First-principles data

MACE-MPA-0 (machine-learned potential) gives the Ti₂Pd₃(001) surface (Cmcm, orthorhombic) (film 6.8 angstroms in thickness) a surface energy σ of 1.4 J/m2.
DFT (PBEsol) predicts that the Hf₃ZrCN(010) surface (Amm2, orthorhombic) (film 7.5 angstroms in thickness) has a surface energy σ of 2.3 J/m2.
r2SCAN meta-GGA gives the IrSn₄(110) surface (Ccce, orthorhombic) (film 11.3 angstroms in thickness) (remark: doubtful: it includes the strain energy of another functional's geometry) a surface energy σ of 0.8 J/m2.
DFT (PBE) gives the (11-20) surface of In2PAs (R3m) (8.6 Å film) a surface energy σ of 0.5 J/m2.
DFT (PBEsol) predicts that the TaWC(112̄0) surface (P3m1, trigonal) (film 6.1 angstroms in thickness) has a surface energy σ of 3.8 J/m2.
PET-OMAD-S (machine-learned potential) gives the (11-20) surface of In3Ga2P2As3 (R3m) (8.3 Å film) a surface energy σ of 0.6 J/m2.
DFT-LDA gives the ordered W₀.₅Mo₀.₅(001) surface (Imma, orthorhombic) (film 4.4 angstroms in thickness) (remark: doubtful: it includes the strain energy of another functional's geometry) a surface energy σ of 3.2 J/m2.
rSCAN predicts that the titanium dioxide(001) surface (Pnma, orthorhombic) (film 4.5 angstroms in thickness) (remark: doubtful: it includes the strain energy of another functional's geometry) has a surface energy σ of 0.8 J/m2. Experimentally, TiO2 (rutile, P42/mnm) has a mean surface energy of 2.2 J/m² (calorimetry).
DFT (PBE) predicts that the Ba₂ZnMoO₆(110) surface (Fm3̄m, cubic) (film 5.8 angstroms in thickness) has a surface energy σ of 0.7 J/m2.
PET-MAD-S 1.6 (machine-learned potential) predicts that the ordered In₀.₆Ga₀.₄P₀.₆As₀.₄(010) surface (Cm, monoclinic) (film 4.1 angstroms in thickness) has a surface energy σ of 0.5 J/m2.
PET-OMAD-S (machine-learned potential) predicts that the ZrTa₂C₃(101̄0) surface (P3̄m1, trigonal) (film 11.0 angstroms in thickness) has a surface energy σ of 4.0 J/m2.
PET-OMat-S (machine-learned potential) gives the Pt₂Si₃(0001) surface (P6₃/mmc, hexagonal) (film 12.1 angstroms in thickness) a surface energy σ of 1.0 J/m2.